DFT-HSE06 run on K2ZnBr4 (P21/m), neutral Zn vacancy, 28-atom cell, from the pure elements (remark: doubtful: it includes the strain energy of another functional's geometry) finished: defect formation energy = 4.70 eV
vdW-DF2 run on magnesium cadmium zinc oxide (Mg3CdZn3O7) (Cm), neutral O monovacancy (site 4 of 7), vs. pure elements, 28 atoms/cell (remark: doubtful: it includes the strain energy of another functional's geometry) finished: defect formation energy = 3.16 eV
DFT-PBEsol run on Ge3Pd3SiZr (Pm), neutral Ge monovacancy (next to 4 Ge, 5 Pd and 1 Zr), vs. pure elements, 32 atoms/cell finished: defect formation energy = 0.74 eV
r²SCAN+D3(BJ)-ATM+SOC run on Cu3In2 intermetallic (P-3m1), neutral Cu monovacancy (11-fold site), Cu-rich limit, 45-atom supercell finished: defect formation energy = 0.34 eV
HSE06+D3(BJ) run on In4SSe3 (Pmm2), neutral S antisite on the Se site (site 3 of 3), vs. pure elements, 32 atoms/cell (remark: doubtful: it includes the strain energy of another functional's geometry) finished: defect formation energy = -0.18 eV
vdW-DF3-opt2 run on GeRh2SiSr2 (P4mm), neutral Sr monovacancy (next to 4 Rh and 4 Si), vs. pure elements, 24 atoms/cell finished: defect formation energy = 2.52 eV
DFT-r2SCAN run on CsH4AlO2F4 (C2/c), neutral F vacancy (site 1 of 2), 24-atom cell, from the pure elements (remark: doubtful: a label or description may not fit the structure that was computed) finished: defect formation energy = 6.82 eV
r²SCAN+D3(BJ) run on In4N3P (Pm), neutral N vacancy (site 1 of 3), 32-atom cell, from the pure elements finished: defect formation energy = 1.25 eV
DFT-HSE06 run on hafnium tantalum vanadium germanide (HfTaV2Ge2) (P4mm), neutral Hf monovacancy, vs. pure elements, 24 atoms/cell (remark: doubtful: it includes the strain energy of another functional's geometry) finished: defect formation energy = 4.14 eV
DFT-PBEsol run on titanium niobium antimonide (TiNb2Sb) (P42/mmc), neutral Ti antisite on the Nb site, vs. pure elements, 32 atoms/cell finished: defect formation energy = -0.15 eV
r²SCAN+rVV10 run on PbBi2Po4 (R-3m), neutral Bi interstitial, 28-atom cell, from the pure elements finished: defect formation energy = 1.83 eV
DFT-r2SCAN run on strontium iridium nitride (Sr2IrN2) (I4/mmm), neutral N monovacancy, vs. pure elements, 25 atoms/cell finished: defect formation energy = 2.91 eV
DFT-PBEsol run on Cd3Hg3S5Te (Cm), neutral S vacancy (site 3 of 3), 36-atom cell, from the pure elements finished: defect formation energy = 1.96 eV
DFT-HSE06 run on Nb2TiSiC4 (P3m1), neutral Nb vacancy (site 1 of 2), 32-atom cell, from the pure elements (remark: doubtful: it includes the strain energy of another functional's geometry) finished: defect formation energy = 4.10 eV
DFT-PBEsol run on indium aluminum nitride (InAl7N8) (Pm), neutral N monovacancy (site 3 of 8), vs. pure elements, 32 atoms/cell finished: defect formation energy = 4.06 eV
PET-MAD-S 1.6 (machine-learned potential) run on Sr2Au intermetallic (Pnnm), neutral Au monovacancy, Au-rich limit, 24-atom supercell finished: defect formation energy = 1.59 eV
DFT-r2SCAN run on FeNi2 intermetallic (P-62m), neutral H at an interstitial site, Fe-rich limit, 27-atom supercell finished: defect formation energy = 0.17 eV
DFT-HSE06 run on YNi4Ga6 intermetallic (P-6m2), neutral Ni monovacancy (8-fold site), vs. pure elements, 33 atoms/cell (remark: doubtful: it includes the strain energy of another functional's geometry) finished: defect formation energy = 1.28 eV
DFT (LDA) run on BaPd2Bi3 intermetallic (R-3m), neutral Ba monovacancy, vs. pure elements, 24 atoms/cell (remark: doubtful: it includes the strain energy of another functional's geometry) finished: defect formation energy = 4.35 eV
WC run on MgZn2Se2Te (P3m1), neutral Zn vacancy (site 2 of 4), 48-atom cell, from the pure elements (remark: doubtful: it includes the strain energy of another functional's geometry) finished: defect formation energy = 2.70 eV
MACE-MPA-0 (machine-learned potential) run on Ni5Cu4 intermetallic (I4/mmm), neutral Cu antisite on the Ni site (next to 6 Cu and 6 Ni), Ni-rich limit, 27-atom supercell finished: defect formation energy = -0.13 eV
r²SCAN-L run on RuGa2Al6 intermetallic (P31m), neutral Al antisite on the Ga site, vs. pure elements, 27 atoms/cell (remark: doubtful: it includes the strain energy of another functional's geometry) finished: defect formation energy = 0.08 eV
DFT-HSE06 run on YCu3Ga2 intermetallic (Cmmm), neutral Y monovacancy, vs. pure elements, 36 atoms/cell (remark: doubtful: it includes the strain energy of another functional's geometry) finished: defect formation energy = 3.90 eV
r²SCAN+rVV10 run on Mg2RuSn intermetallic (P63/mmc), neutral Sn antisite on the Mg site, vs. pure elements, 32 atoms/cell finished: defect formation energy = -0.36 eV
BEEF-vdW run on BaAu3Si (C2/m), neutral Au vacancy (8-fold site), 30-atom cell, from the pure elements (remark: doubtful: it includes the strain energy of another functional's geometry) finished: defect formation energy = 0.40 eV
DFT-PBEsol run on Pd9ZnBi2 intermetallic (P4/mmm), neutral Pd antisite on the Bi site, vs. pure elements, 24 atoms/cell finished: defect formation energy = 1.43 eV
DFT-HSE06 run on CGe7Si4 (Cm), neutral Ge antisite on the Si site (site 4 of 4), vs. pure elements, 36 atoms/cell (remark: doubtful: it includes the strain energy of another functional's geometry) finished: defect formation energy = 0.00 eV
DFT-r2SCAN run on Cd6S5Se (C2), neutral S monovacancy (site 1 of 3), vs. pure elements, 36 atoms/cell finished: defect formation energy = 3.03 eV
DFT-HSE06 run on rubidium potassium silver antimonide (RbK2Ag3Sb2) (R-3m), neutral K monovacancy, vs. pure elements, 32 atoms/cell (remark: doubtful: it includes the strain energy of another functional's geometry) finished: defect formation energy = 2.29 eV
DFT-r2SCAN run on Cs2CaCd2Te4 (C2/m), neutral Te vacancy (3-fold site), 36-atom cell, from the pure elements finished: defect formation energy = 2.50 eV
optB88-vdW run on Zr2NiAl8 intermetallic (P4/mmm), neutral Zr antisite on the Al site (site 2 of 3), vs. pure elements, 44 atoms/cell (remark: doubtful: it includes the strain energy of another functional's geometry) finished: defect formation energy = 0.40 eV
mBEEF run on Ga2AlN2P (Imm2), neutral Al vacancy, 30-atom cell, from the pure elements (remark: doubtful: it includes the strain energy of another functional's geometry) finished: defect formation energy = 3.89 eV